- AlAsS2 (space group P2/c, monoclinic), at p = 1.5 GPa: PET-OMAD-S (machine-learned potential) volume per atom 18.8 Å³/atom